Simulation summary

At the HSE06 level, interstitial H near the interface of SiO2 on Si0.75Ge0.25(001) strained to Si (1.0 Å into the Si0.75Ge0.25 from interface 2, bonded to 1 O at charge +1, bonded to 1 Si at charge -1, Fermi level at the VBM of Si0.75Ge0.25, against H2 molecules) (remark: one site in one model; probably a metastable form; not checked against measurements) shows a formation energy (charge 0) of 1.55 eV.

According to optB88-vdW//rev-vdW-DF2, Al/Co-terminated CoAl(110) with adsorbed Co(PF2)(PF3) (remark: the same calculation in rev-vdW-DF2 missed its lab check; some starts fell apart, so it may be short-lived) has a formation energy (against Co(s), HF(g), PH3(g) and H2(g)) of -4.82 eV.

At the HISS level, interstitial molecular O2 in amorphous indium gallium oxide (In:Ga = 1:2) (at a site beside a void where it rests at charge 0 as a triplet O2 molecule, with O bonded to no metal, and O bonded to no metal, Fermi level at the conduction band minimum, against O2 gas) (remark: a learned potential made the glass; not checked against measurements, and a related check on crystals missed; without dispersion; one site in one model) shows a formation energy (charge 0) of 1.86 eV, a formation energy (charge -1) of -0.07 eV and a formation energy (charge -2) of -0.99 eV.

According to RPBE//rev-vdW-DF2, (CH3)3CN bound to the silicon-terminated (10-11) face of hexagonal-phase MoSi2 (remark: the same calculation in rev-vdW-DF2 missed its lab check) has a formation energy (against CH4(g), NH3(g) and H2(g)) of 3.57 eV.

According to r2SCAN, Cl interstitial in amorphous In-Zn-O (In:Zn = 1:2) (at a site where it rests at charge -1 as a chloride ion, with Cl bonded to Zn at 2.30 Å, Zn at 2.43 Å, Zn at 2.46 Å, In at 2.92 Å, Fermi level at the conduction band minimum, against ½Cl2) (remark: a learned potential made the glass; not checked against measurements; one site in one model; includes a lasting rearrangement of the glass) has a formation energy (charge -1) of -0.49 eV.

According to r2SCAN, an O vacancy near the interface of the (001) face of monoclinic HfO2 on amorphous SiO2 (1.5 Å into the monoclinic HfO2 from interface 1, at a site bonded to 3 Hf, Fermi level at the VBM of monoclinic HfO2, against O2 molecules) (remark: one site in one model; not checked against measurements) has a formation energy (charge +2) of 1.26 eV, a formation energy (charge +1) of 3.85 eV, a formation energy (charge 0) of 7.12 eV, a formation energy (charge -1) of 11.73 eV and a formation energy (charge -2) of 16.77 eV.

According to HSE06, O_i in amorphous InGaZnO4 generated with a cooling rate of 3 K/ps (at a site where it rests at charge 0 as a peroxide ion, with O bonded to Ga at 1.89 Å, In at 2.19 Å, and O bonded to Zn at 1.96 Å, In at 2.25 Å, Ga at 2.33 Å, Fermi level at the conduction band minimum, against ½O2) (remark: a learned potential made the glass; not checked against measurements, and a related check on crystals missed; a single hole may be bound too weakly; one site in one model) has a formation energy (charge -1) of 0.23 eV.

According to rev-vdW-DF2, CCC(ads) on Al-terminated CuAl2(001), θ phase (remark: this method missed its lab check; the surface itself rearranges) has a formation energy (against CH4(g) and H2(g)) of 5.52 eV.